{"compound": "CrAu5", "space_group": "P4/mmm", "method": "MACE-MPA-0 (machine-learned potential)", "remark": "not the ground state", "bulk modulus B [GPa]": 127}
{"compound": "InB₂P₂Sb", "space_group": "#156", "method": "PET-MAD-S 1.6 (machine-learned potential)", "bulk modulus B [GPa]": 91}
{"compound": "MgHfPtZn", "space_group": "#216", "method": "HSE06", "bulk modulus B [GPa]": 130}
{"compound": "Ge₃N₂O₃", "space_group": "#63", "method": "HSE06", "bulk modulus B [GPa]": 180}
{"compound": "Rh₂Cd₃In", "space_group": "#69", "method": "MACE-MPA-0 (machine-learned potential)", "bulk modulus B [GPa]": 74}
{"compound": "LiCuP₂", "space_group": "#12", "method": "PET-MAD-S 1.6 (machine-learned potential)", "bulk modulus B [GPa]": 40}
{"compound": "MgCdZn₂Se₄", "space_group": "#38", "method": "PBEsol", "bulk modulus B [GPa]": 57}
{"compound": "Zn₂Sn₂Bi₂PAs", "space_group": "#1", "method": "PET-MAD-S 1.6 (machine-learned potential)", "bulk modulus B [GPa]": 48}
{"compound": "Sr₃AlO", "space_group": "#221", "method": "PBEsol", "bulk modulus B [GPa]": 43}
{"compound": "CdZn2HgSe3Te", "space_group": "Cm", "method": "Stillinger-Weber (force field)", "bulk modulus B [GPa]": 60}
{"compound": "Ba₄PCl₅", "space_group": "#71", "method": "PBEsol", "bulk modulus B [GPa]": 27}
{"compound": "silver indium telluride (AgInTe₂)", "space_group": "#160", "method": "PBEsol", "bulk modulus B [GPa]": 43, "experiment": "AgInTe2 (chalcopyrite, I-42d): bulk modulus = 29.6 GPa"}
{"compound": "Pb₄SnS₄Se", "space_group": "#166", "method": "PBEsol", "bulk modulus B [GPa]": 58}
{"compound": "Ti4Ru3In", "space_group": "P4/mmm", "method": "PET-OMat-S (machine-learned potential)", "bulk modulus B [GPa]": 165}
{"compound": "ZnTiTeO₆", "space_group": "#149", "method": "PBEsol", "bulk modulus B [GPa]": 137}
{"compound": "RhNi₂Co₃", "space_group": "#123", "method": "MACE-MPA-0 (machine-learned potential)", "bulk modulus B [GPa]": 215}
{"compound": "CaCd₂C₃N₆", "space_group": "#12", "method": "PET-OMAD-S (machine-learned potential)", "bulk modulus B [GPa]": 85}
{"compound": "ZrCuGe", "space_group": "#189", "method": "MACE-MPA-0 (machine-learned potential)", "bulk modulus B [GPa]": 128}
{"compound": "HfRu2Si2", "space_group": "I4/mmm", "method": "PBEsol", "bulk modulus B [GPa]": 210}
{"compound": "In₂SnGeSe₄", "space_group": "#10", "method": "PBEsol", "bulk modulus B [GPa]": 60}
{"compound": "CrGe₄", "space_group": "#229", "method": "MACE-MPA-0 (machine-learned potential)", "bulk modulus B [GPa]": 82}
{"compound": "Ru₃Ti₂Al", "space_group": "#164", "method": "PET-OMAD-S (machine-learned potential)", "bulk modulus B [GPa]": 205}
{"compound": "M'-type lutetium tantalate", "method": "PBEsol", "bulk modulus B [GPa]": 148}
{"compound": "KAgMgSeS", "space_group": "#2", "method": "PBEsol", "bulk modulus B [GPa]": 19}
{"compound": "RuPtGaAl", "space_group": "#216", "method": "HSE06", "bulk modulus B [GPa]": 223}
{"compound": "HfRuIrAl", "space_group": "#216", "method": "LDA", "bulk modulus B [GPa]": 245}
{"compound": "NaYSeTe", "space_group": "R3m", "method": "PBEsol", "bulk modulus B [GPa]": 36}
{"compound": "TaWN", "space_group": "P4/nmm", "method": "PBEsol", "bulk modulus B [GPa]": 344}
{"compound": "Hf2OS", "space_group": "P63/mmc", "method": "PBEsol", "bulk modulus B [GPa]": 188}
{"compound": "KCaSb", "space_group": "P63/mmc", "method": "PBEsol", "bulk modulus B [GPa]": 29}
{"compound": "NbAu", "space_group": "#67", "method": "HSE06", "bulk modulus B [GPa]": 169}
{"compound": "Be₂Zn₂SeS₃", "space_group": "#8", "method": "PBEsol", "bulk modulus B [GPa]": 83}